First-principles data

When ZrS3 (space group P21/m) (+1% uniaxial strain along [100]) is calculated with HSE06+D3, the longest distance from Zr to its first shell of neighbours is 2.734 Å and the mean transverse strain is -0.093 %.
When ZrRb2Cl2I4 (space group C2/m, monoclinic) (+1% biaxial strain in the (001) plane) is calculated with HSE06, the longest distance from Zr to its first shell of neighbours is 2.438 Å and the strain normal to the (001) plane is -0.344 %.
We ran r2SCAN on ZnCoZr (space group Cmcm, orthorhombic) (+1.6% uniaxial strain along [001]) and found that its longest distance from Zr to its first shell of neighbours is 3.350 Å and its mean transverse strain is -0.493 %.
We ran r2SCAN on ZrGe (zirconium monogermanide) (space group Cmcm, orthorhombic) and found that its longest distance from Zr to its first shell of neighbours is 3.021 Å.
When ZrTi3Si4 (space group Cm) (-2% uniaxial strain along [100]) is calculated with r2SCAN, the longest distance from Zr to its first shell of neighbours is 2.860 Å and the mean transverse strain is 0.524 %.
When ordered MgHf0.5Zr0.5N2 (space group P2/m, monoclinic) (+1.2% biaxial strain in the (010) plane) is calculated with r2SCAN, the longest distance from Zr to its first shell of neighbours is 2.237 Å and the strain normal to the (010) plane is -0.416 %.
We ran rVV10 on ordered Zr0.5Ti0.5Se2 (space group P2/m, monoclinic) (+1.5% biaxial strain in the (100) plane) and found that its longest distance from Zr to its first shell of neighbours is 2.716 Å and its strain normal to the (100) plane is -0.987 %.
We ran HSE06+D3 on ZrSe2Br2 (space group C2/m, monoclinic) (-1.2% biaxial strain in the (001) plane) and found that its longest distance from Zr to its first shell of neighbours is 2.801 Å and its strain normal to the (001) plane is 0.699 %.
When monoclinic zirconia (-3.6% uniaxial strain along [010]) is calculated with r2SCAN, the longest distance from Zr to its first shell of neighbours is 2.286 Å and the mean transverse strain is 1.414 %.
When BaZrF6 (barium hexafluorozirconate) (space group Cmme, orthorhombic) (+1.5% biaxial strain in the (001) plane) is calculated with HSE06, the longest distance from Zr to its first shell of neighbours is 2.262 Å and the strain normal to the (001) plane is -1.726 %.
We ran r2SCAN on GaAl2Zr6C3 (space group C2/m, monoclinic) (-3% biaxial strain in the (001) plane) and found that its longest distance from Zr to its first shell of neighbours is 2.274 Å and its strain normal to the (001) plane is 1.914 %.
When ordered Hf0.2Zr0.8 (space group Immm, orthorhombic) (+1% biaxial strain in the (010) plane) is calculated with r2SCAN, the longest distance from Zr to its first shell of neighbours is 3.352 Å and the strain normal to the (010) plane is -0.628 %.